{"formula": "tetragonal Ti₈CoPd₃", "sg": "#123", "case": "ε_biax = +3% in the (110) plane, all other strains zero", "xc": "r²SCAN", "net magnetic moment [μB per atom]": 0.06}
{"formula": "Ag2CrSe2F", "sg": "Pmmn", "case": "spins alternating (010) planes", "xc": "r²SCAN", "net magnetic moment [μB per atom]": 0.00}
{"formula": "cubic MoFe₄Au", "sg": "#216", "case": "biaxial ε∥ = +2%, (001) plane", "xc": "DFT-LDA", "remark": "doubtful", "net magnetic moment [μB per atom]": 0.96}
{"formula": "cubic ZrFeCo₄", "sg": "#216", "xc": "r²SCAN", "net magnetic moment [μB per atom]": 1.43}
{"formula": "tetragonal Cr₄TlGa", "sg": "#129", "xc": "DFT-LDA", "net magnetic moment [μB per atom]": 0.00}
{"formula": "Sc4IrCoAu2", "sg": "R-3m", "xc": "GGA-PBEsol", "net magnetic moment [μB per atom]": 0.06}
{"formula": "rhombohedral RuPt₂AgCu₄", "sg": "#166", "xc": "TM", "net magnetic moment [μB per atom]": 0.26}
{"formula": "Co3PtCu4", "sg": "P2/m", "xc": "optPBE-vdW", "net magnetic moment [μB per atom]": 0.61}
{"formula": "hexagonal Y₃MnAl₃SiGe", "sg": "#174", "case": "AFM, alternating (0001) planes", "xc": "HSE", "net magnetic moment [μB per atom]": 0.00}
{"formula": "rhombohedral MnZn₃Te₄", "sg": "#160", "case": "120° magnetic spiral", "xc": "LDA+U", "net magnetic moment [μB per atom]": 0.00}
{"formula": "trigonal NbV₃CN₃", "sg": "#156", "xc": "OFR2", "net magnetic moment [μB per atom]": 0.23}
{"formula": "monoclinic PtFe₅", "sg": "#12", "case": "spin-polarized, FM", "xc": "DFT-LDA", "net magnetic moment [μB per atom]": 2.20}
{"formula": "monoclinic Mg₂VTaN₄", "sg": "#10", "xc": "BEEF-vdW", "net magnetic moment [μB per atom]": 0.00}
{"formula": "Co3Ag2Cu", "sg": "C2/m", "case": "on the lattice of Co3Pt2Cu", "xc": "GGA-PBEsol", "net magnetic moment [μB per atom]": 0.79}
{"formula": "Fe4Co2PtNi3", "sg": "Amm2", "case": "at 3 GPa", "xc": "r²SCAN", "net magnetic moment [μB per atom]": 1.76}
{"formula": "Ir12Co2Ni", "sg": "I4/m", "case": "+0.8% biaxial strain in the (001) plane", "xc": "r²SCAN", "net magnetic moment [μB per atom]": 0.41}